Calculated properties

With r²SCAN, we obtain for In2Rh (space group P4/mmm) a near-Fermi-level density of states (DOS, window half-width ≈ 0.2 eV) of 0.466 states/eV per atom and an average Fermi velocity of 7.448 10⁵ m/s.
With r²SCAN, we obtain for As2Mn3O2Sr2 (space group I-4m2) a lowest q = 0 optical phonon frequency ν_opt (minus sign if imaginary) of 82.89 cm⁻¹.
With RPA@r2SCAN, we obtain for HfTiAu2 (space group P4mm) a heat of formation of -0.48 eV/atom.
Calculations on I3Mg3P (space group Pm) with GGA-PBEsol yield a K_0 of 19 GPa.